Simulation summary

When Pt₇W [I4/mmm, No. 139] is calculated with MACE-MPA-0 (machine-learned potential), the lowest optical phonon at the zone centre (negative if imaginary) is 72.76 cm⁻¹.

We ran HSE on Au6CdPb [Pmm2] and found that its lowest optical phonon at the zone centre (negative if imaginary) is 25.88 cm⁻¹.

We ran PET-MAD-S 1.6+D3(BJ) (machine-learned potential) on ZnHg₅S₄Te₂ [P3m1, No. 156] and found that its lowest optical phonon at the zone centre (negative if imaginary) is 14.56 cm⁻¹.

When ordered In₀.₆Ga₀.₄P₀.₄Sb₀.₆ [C2, No. 5] is calculated with PET-MAD-S 1.6 (machine-learned potential), the lowest optical phonon at the zone centre (negative if imaginary) is 60.67 cm⁻¹.

We ran SevenNet-0 (machine-learned potential) on Hf3Rh2AuAl3 [P-62m] (remark: doubtful: it relaxed to a cell whose proportions differ from the given one's by over 8%) and found that its lowest optical phonon at the zone centre (negative if imaginary) is 60.12 cm⁻¹.

We ran CHGNet 0.3.0+D3(BJ) (machine-learned potential) on Ag2SnWO6 [R3] and found that its lowest optical phonon at the zone centre (negative if imaginary) is 59.95 cm⁻¹.

We ran PET-OMat-S (machine-learned potential) on Pb3Hg2S4Se [R3m] and found that its lowest optical phonon at the zone centre (negative if imaginary) is -115.1 cm⁻¹.

We ran rVV10 on C₆H₁₀BrNO₂ [P-1, No. 2] and found that its lowest optical phonon at the zone centre (negative if imaginary) is 42.73 cm⁻¹.

We ran PET-OMat-S (machine-learned potential) on AlSn₃La₁₂ [P4/mmm, No. 123] and found that its lowest optical phonon at the zone centre (negative if imaginary) is 31.26 cm⁻¹.

When H₈Ni₃P₂O₁₂ [P2₁/c, No. 14] is calculated with CHGNet 0.3.0 (machine-learned potential), the lowest optical phonon at the zone centre (negative if imaginary) is 39.11 cm⁻¹.

When ZnCoMn₂C [P4/mmm, No. 123] is calculated with GGA-PBEsol, the lowest optical phonon at the zone centre (negative if imaginary) is 150.8 cm⁻¹.

When PdIr [I4₁/amd, No. 141] is calculated with SevenNet-0 (machine-learned potential), the lowest optical phonon at the zone centre (negative if imaginary) is 82.85 cm⁻¹.